Calculated properties

Within vdW-DF-cx, Ag$_4$Al$_3$ (#71) (under biaxial strain of -2% in the (001) plane) is found to have a N(E) within ~0.2 eV of E$_F$ of 0.249 states/eV per atom. Nb2TaMo (C2/m) (on the lattice of Nb2WMo) was studied in LDA (VWN), where its N(E) within ~0.2 eV of E$_F$ equals 1.130 states/eV per atom and its Fermi velocity averaged over the Fermi surface equals 5.372 10⁵ m/s. Within PBEsol, MgGa (Pm-3m) is found to have a N(E) within ~0.2 eV of E$_F$ of 0.352 states/eV per atom, a Fermi velocity averaged over the Fermi surface of 14.69 10⁵ m/s, a directionally averaged bare plasma frequency of 10.67 eV and a ρ × λ (directional average) of 6.634 10⁻¹⁶ Ω m². Within r²SCAN+SOC, CoAlGe (#129) ((110)-plane biaxial strain: +2%, cell clamped out of plane) is found to have a N(E) within ~0.2 eV of E$_F$ of 0.336 states/eV per atom, a maximum atom-resolved spin moment of 0.692 μ_B and a maximum absolute local orbital moment of 0.027 μ_B. Zr$_2$PdCu$_3$Al$_2$ (#156) was studied in LDA, where its N(E) within ~0.2 eV of E$_F$ equals 0.419 states/eV per atom. NbCu$_5$ (#216) was studied in PBEsol, where its N(E) within ~0.2 eV of E$_F$ equals 0.488 states/eV per atom, its G$_{VRH}$ equals 78.18 GPa, its E$_{Hill}$ equals 204.9 GPa, its elastic constant C$_{11}$ equals 260.7 GPa, its elastic constant C$_{12}$ equals 140.0 GPa and its elastic constant C$_{44}$ equals 92.99 GPa. Within r²SCAN+rVV10, Sc$_2$InSb (#166) is found to have a N(E) within ~0.2 eV of E$_F$ of 0.417 states/eV per atom and a Fermi velocity averaged over the Fermi surface of 5.606 10⁵ m/s. VRuPtPd (#47) (in the unit cell of TaRuPtPd) was studied in LDA, where its N(E) within ~0.2 eV of E$_F$ equals 1.095 states/eV per atom and its Fermi velocity averaged over the Fermi surface equals 2.737 10⁵ m/s. Within LDA+SOC, Ti4WRu3 (P4/mmm) is found to have a N(E) within ~0.2 eV of E$_F$ of 0.565 states/eV per atom. W$_2$CrFe (#225) (in the unit cell of Ta$_2$CrFe) was studied in PBEsol, where its N(E) within ~0.2 eV of E$_F$ equals 0.712 states/eV per atom, its spin polarization ratio near the Fermi energy equals 31.87 % and its maximum atom-resolved spin moment equals 1.770 μ_B. Within rVV10, WPtS$_2$Se$_2$ (#12) is found to have a N(E) within ~0.2 eV of E$_F$ of 0.487 states/eV per atom, a G$_{VRH}$ of 25.55 GPa, an E$_{Hill}$ of 64.92 GPa and an isotropic Poisson ratio (VRH) of 0.271. Within r2SCAN, TiAl$_2$Si (#119) is found to have a N(E) within ~0.2 eV of E$_F$ of 0.206 states/eV per atom, a Fermi velocity averaged over the Fermi surface of 3.009 10⁵ m/s, a directionally averaged bare plasma frequency of 1.710 eV, an in-plane Drude plasma frequency of 1.878 eV, a ħω_p,c of 1.312 eV and a ρ × λ (directional average) of 52.08 10⁻¹⁶ Ω m². Within HISS, Mg$_2$Cu$_3$Si (#166) is found to have a N(E) within ~0.2 eV of E$_F$ of 0.220 states/eV per atom. Within r2SCAN, TiAu$_4$Ag (#12) (remark: doubtful: the cells may differ in a second way, such as a distortion that only some of them made, so their differences needn't come from the stated change) is found to have a N(E) within ~0.2 eV of E$_F$ of 0.586 states/eV per atom, a directionally averaged bare plasma frequency of 4.428 eV and a ρ × λ (directional average) of 13.26 10⁻¹⁶ Ω m². TiCu$_2$ (#191) (in the unit cell of TiAg$_2$) was studied in LDA, where its N(E) within ~0.2 eV of E$_F$ equals 0.939 states/eV per atom and its Fermi velocity averaged over the Fermi surface equals 3.398 10⁵ m/s. Within optB86b-vdW, AuNSn3 (Pm-3m, #221) (remark: doubtful) is found to have a N(E) within ~0.2 eV of E$_F$ of 0.694 states/eV per atom. Within AM05, Ti4AuAg (P4/mmm) is found to have a N(E) within ~0.2 eV of E$_F$ of 0.598 states/eV per atom. Within WC, Ga$_3$SbN$_3$As (#156) is found to have a N(E) within ~0.2 eV of E$_F$ of 0.248 states/eV per atom. Within r2SCAN, YNiHgGe$_2$ (#119) (under biaxial strain of +1.5% in the (001) plane) is found to have a N(E) within ~0.2 eV of E$_F$ of 0.259 states/eV per atom, an energy relative to the unstrained structure of 3.507 meV atom⁻¹ and a mean in-plane stress (negative in compression) of 1.847 GPa. ZnGa$_3$ (#139) was studied in HSE06, where its N(E) within ~0.2 eV of E$_F$ equals 0.326 states/eV per atom and its Fermi velocity averaged over the Fermi surface equals 16.22 10⁵ m/s. Within vdW-DF-C09, TiPdZn$_2$ (#59) is found to have a N(E) within ~0.2 eV of E$_F$ of 0.512 states/eV per atom. distrontium copper trioxide (Sr$_2$CuO$_3$) (#71) (under uniaxial strain of +2% in the [001] direction) was studied in WC, where its N(E) within ~0.2 eV of E$_F$ equals 0.124 states/eV per atom. HfTi$_2$PtAu$_2$Al$_3$ (#38) was studied in optB88-vdW, where its N(E) within ~0.2 eV of E$_F$ equals 0.479 states/eV per atom. ScPt$_5$S (#123) was studied in r2SCAN, where its N(E) within ~0.2 eV of E$_F$ equals 0.422 states/eV per atom.